HISS gives an N vacancy near the interface of SiO2 on Si3N4 (model 2) (6.3 Å into the amorphous Si3N4 from interface 2, at a site bonded to 3 Si) (remark: one site in one model; the glass itself may hold the carrier; the defect moves or rebonds away from this site; not converged with the cell's size; the same calculation in HSE06 missed its lab check) a -1/-3 CTL referenced to the VBM of amorphous Si$_{3}$N$_{4}$ of 4.69 eV.
TASK gives interstitial H near the interface of amorphous Al2O3 on amorphous Si3N4 (0.5 Å into the amorphous Al2O3 from interface 2, bonded to 1 O at charge +1, bonded to 2 Al at charge -1) (remark: one site in one model; a metastable level in HSE06; the H stays a proton, with its electrons on the stack's own atoms; its depth differs with its charge; the same calculation in HSE06 missed its lab check) a +1/0 CTL referenced to the VBM of amorphous Si$_{3}$N$_{4}$ of 1.96 eV and a 0/-1 CTL referenced to the VBM of amorphous Si$_{3}$N$_{4}$ of 0.34 eV.